CNa2SSr2 (P-6, no. 174), uniaxially strained by +1.5% along [0001] / SevenNet-l3i5+D3(BJ) (machine-learned potential) / elastic strain energy: 0.794 meV/atom / uniaxial stress σ (positive in tension): 0.783 GPa
La5AgPb3 intermetallic (P63/mcm, no. 193), +1.6% (10-10) biaxial strain / MACE-MPA-0 (machine-learned potential) / elastic strain energy: 2.513 meV/atom / mean in-plane stress (negative in compression): 0.732 GPa
CdGeS2 (I4/mcm, no. 140), uniaxially strained by +2.25% along [001] / SCAN (remark: doubtful: it includes the strain energy of another functional's geometry) / elastic strain energy: 5.616 meV/atom
NbW2Mo2 intermetallic (Cm, no. 8), +1.2% (001) biaxial strain / PET-MAD-S 1.6 (machine-learned potential) / elastic strain energy: 4.904 meV/atom / mean in-plane stress (negative in compression): 4.041 GPa
Pt2SSe3, sheet, -1% biaxial strain in its plane / GFN1-xTB (tight binding) / elastic strain energy: 1.707 meV/atom / mean in-plane 2D stress (positive = tensile): -0.713 N/m
Re3B (Cmcm), +1% uniaxial strain along [100] / PET-OMat-S (machine-learned potential) / elastic strain energy: 1.245 meV/atom / uniaxial stress σ (positive in tension): 3.163 GPa
Sc3TaO7 (scandium tantalum oxide) (C2221, no. 20), +0.8% (010) biaxial strain / MACE-MPA-0+D3(BJ) (machine-learned potential) / elastic strain energy: 1.634 meV/atom / mean in-plane stress (negative in compression): 2.756 GPa
CaHfTa2O8 (calcium hafnium tantalum oxide) (P2, no. 3), uniaxially strained by -1.6% along [001] / PET-OMAD-S (machine-learned potential) / elastic strain energy: 1.864 meV/atom / uniaxial stress σ (positive in tension): -3.031 GPa